Computed values

| formula | method | remark | real part of the refractive index at 1550 nm |
|---|---|---|---|
| melt-quenched amorphous Si11Te57S32 (at.%) | r2SCAN with HSE06's shift | a learned potential made the glass | 3.864 |